{"formula": "YHf2Zr3N6", "sg": "C2/m, monoclinic", "xc": "r2SCAN+D3(BJ)", "formation energy per atom [eV atom⁻¹]": -2.00}